With r²SCAN on HSE06 geometries, we obtain for a Ta–Mg defect pair (Ta<sub>Zr</sub>–Mg<sub>Zr</sub>) in baddeleyite (ZrO<sub>2</sub>) (charge -2, spin 1/2, about C1 symmetry, nucleus: Mg with 6 O at 2.04 to 2.28 Å, part of the defect, 3.17 Å from the atom with the most spin) a ²⁵Mg nuclear quadrupole coupling constant of 3.68 MHz and a net spin within the atom's Voronoi cell of 0.001 electrons.
With PBEsol on HSE06 geometries, we obtain for Li on Mg's site next to N on O's site in MgO (Fm-3m) (charge 0, spin 1, about C2v symmetry, nucleus: Mg with 5 O at 2.00 to 2.09 Å and 1 N at 2.25 Å, 2.25 Å from the atom with the most spin) a ²⁵Mg nuclear quadrupole coupling constant of 2.29 MHz and a net spin within the atom's Voronoi cell of 0.025 electrons.
Calculations on a Si–Mg defect pair (Si<sub>Al</sub>–Mg<sub>Al</sub>) in theta-Al<sub>2</sub>O<sub>3</sub> (charge -1, spin 1/2, on the Al site with 4 O at a mean 1.77 Å and the Al site with 6 O at a mean 1.93 Å, about C1 symmetry, nucleus: Mg with 6 O at 2.00 to 2.13 Å, part of the defect, 3.36 Å from the atom with the most spin) with DFT-HSE06 (remark: this charge is never the stable one) yield a ²⁵Mg nuclear quadrupole coupling constant of -5.01 MHz, an asymmetry parameter η of 0.43 and a net spin within the atom's Voronoi cell of 0.000 electrons.
Calculations on a Mg–C defect pair (Mg<sub>Hf</sub>–C<sub>O</sub>) in ordered Hf<sub>0.5</sub>Zr<sub>0.5</sub>O<sub>2</sub> (#7) (polar orthorhombic phase, Hf and Zr in alternate (001) planes, charge -1, spin 1/2, on the O site with 2 Hf and 1 Zr at a mean 2.11 Å, about C1 symmetry, nucleus: Mg with 6 O at 1.96 to 2.44 Å and 1 C at 2.33 Å, part of the defect, 2.33 Å from the atom with the most spin) with PBEsol on HSE06 geometries yield a ²⁵Mg nuclear quadrupole coupling constant of -7.97 MHz and a net spin within the atom's Voronoi cell of 0.013 electrons.
Calculations on a Mg–C defect pair (Mg<sub>B</sub>–C<sub>B</sub>) in h-BN (#194) (at the measured lattice, charge -1, spin 1/2, about C1 symmetry, nucleus: Mg with 4 N at 1.88 to 2.23 Å, part of the defect, 2.75 Å from the atom with the most spin) with PBEsol on HSE06 geometries (remark: this charge is never the stable one) yield a ²⁵Mg nuclear quadrupole coupling constant of 9.09 MHz and a net spin within the atom's Voronoi cell of 0.024 electrons.
With DFT-HSE06, we obtain for a Ta–Mg defect pair (Ta<sub>Hf</sub>–Mg<sub>Hf</sub>) in hafnium oxide (HfO<sub>2</sub>) (#29) (charge -2, spin 1/2, about C1 symmetry, nucleus: Mg with 6 O at 2.12 to 2.30 Å, part of the defect, 3.65 Å from the atom with the most spin) (remark: the electron may be partly the host's own) a ²⁵Mg nuclear quadrupole coupling constant of -5.37 MHz, an asymmetry parameter η of 0.57 and a net spin within the atom's Voronoi cell of 0.000 electrons.
With DD-PBE0 on HSE06 geometries, we obtain for a W–Mg defect pair (W<sub>In</sub>–Mg<sub>Zn</sub>) in indium gallium zinc oxide (InGaZnO<sub>4</sub>) (#10) (Ga and Zn ordered in rows, charge +2, spin 1/2, on the In site with 6 O at a mean 2.19 Å, about C1 symmetry, nucleus: Mg with 5 O at 1.95 to 2.18 Å, part of the defect, 3.6 Å from the atom with the most spin) (remark: sensitive to the k-mesh) a ²⁵Mg nuclear quadrupole coupling constant of 5.84 MHz and a net spin within the atom's Voronoi cell of 0.000 electrons.
With DFT-HSE06, we obtain for a Mg–Be defect pair (Mg<sub>Si</sub>–Be<sub>Si</sub>) in 4H-SiC (4H polytype, charge 0, spin 1, on the hexagonal site of Si and the hexagonal site of Si, about C1 symmetry, nucleus: Mg with 4 C at 2.13 to 2.16 Å, part of the defect, 2.13 Å from the atom with the most spin) (remark: may be spin-contaminated) a ²⁵Mg nuclear quadrupole coupling constant of -4.04 MHz, an asymmetry parameter η of 0.51, a net spin within the atom's Voronoi cell of 0.137 electrons, an atomic s spin population ρ<sub>s</sub> (PAW sphere) of -0.009 electrons, a local p-channel spin population (PAW-sphere projection) of 0.049 electrons and a d-projected spin magnetization within the atom's PAW sphere of 0.017 electrons.